formula; symmetry; case; method; remark; result
CuAu-ordered InGaSb2; P-4m2; 1 + 1 superlattice; DFT-r2SCAN; doubtful; elastic Debye temperature 218.2 K
Ni₄Co; I4/m; -; MEAM (force field); -; volume 11 Å³/atom
ordered InAs₀.₂₅P₀.₂₅Sb₀.₅; P222; superlattice with 3/3 periodicity; PET-MAD-S 1.6 (machine-learned potential); -; formation energy -0.3 eV/atom
Cs₂TlInCl₆; R3m; superlattice with 2/2 periodicity; DFT-PBE; -; volume 36 Å³/atom